formula & system & method & remark & result \\
\hline
cobalt–strontium neutral-atom pair in isolation & lowest electronic state found, relative to the separate atoms & scalar-relativistic Hartree-Fock & not checked against measurements & pair interaction energy at an interatomic distance of 0.6 Å 935.0 eV; pair interaction energy at an interatomic distance of 0.7 Å 540.8 eV; pair interaction energy at an interatomic distance of 0.8 Å 304.2 eV; pair interaction energy at an interatomic distance of 0.9 Å 178.0 eV; pair interaction energy at an interatomic distance of 1 Å 108.9 eV; pair interaction energy at an interatomic distance of 1.1 Å 69.29 eV \\
pristine W(110) & MoCl5 adsorbed on a full inhibitor layer of (dimethylamino)trimethylsilane (bound by SiMe3(NMe2) → SiC5H14N* + ½ H2; 2.0 per nm²), less one molecule per cell,, 1.48 nm² cell, gas at 10 Pa & transition-state theory on optB88-vdW//r2SCAN+rVV10 & not checked against measurements; with estimated vibrations & base-10 logarithm of the equilibrium fractional coverage of the intact adsorbate at 400 °C, without reactions 0.0 \\